When CaF6Sn (P42/m) is calculated with rev-vdW-DF2, the formation energy is -3.14 eV per atom.
We ran r2SCAN meta-GGA on BaBi2Tc4Ti6(001) (P4/mmm) and found that its surface energy is 0.61 J/m².
We ran r2SCAN meta-GGA on BaCrCsMnN4 (Pbcm) and found that its calculated least direct gap is 0.15 eV and its calculated band gap with spin-orbit coupling is 0.15 eV.
We ran r2SCAN meta-GGA on B2C2Mg(100) (Pnnm) and found that its surface energy is 1.51 J/m².
We ran r2SCAN meta-GGA on Hf8N11Sc (Cm) and found that its density is 11.31 g/cm³, its energy above competing phases is 35 meV/atom, its cohesive energy is 7.27 eV/atom and its states at Fermi level is 0.16 per eV per atom.
When LiS2Sb(001) (Pnma) is calculated with r2SCAN+D4, the ionization potential is 5.23 eV.
We ran r2SCAN+rVV10 on As2GaInTe2Zn2 (Pm) and found that its bulk modulus is 58 GPa.
When BaSeSrTe (R3m) is calculated with HSE06+D3, the volume is 34.9 Å³ per atom.